Calculated properties

* monoclinic (P21/c) HfO2 with Si on 6.25% of the cation sites, clamped to the polar phase's (001) plane at +3% biaxial strain, in its own lowest orientation, one quasi-random Hf30Si2O64 cell: r2SCAN+rVV10 ECN of Si 4.4, average first-shell bond length of Si 1.724 Å, ECN of Hf 6.4, average first-shell bond length of Hf 2.121 Å, ECN of O 3.0, average first-shell bond length of O 2.077 Å